Calculated properties

| Crystal | Case | Theory | Remark | Threshold recoil energy [eV] | Ratio of the threshold recoil energy to the frozen-atom removal energy |
|---|---|---|---|---|---|
| initially bare cubic TaN(100), then modified (N replaced by O: 1.3 per nm²) | recoil ejection of O from the surface, kick along the outward normal to the O atom, which has 1 O-Ta bond to the surface and is outermost, 0.77 nm² cell at 0 K | r²SCAN molecular dynamics | not checked against measurements | 8.97 | 1.02 |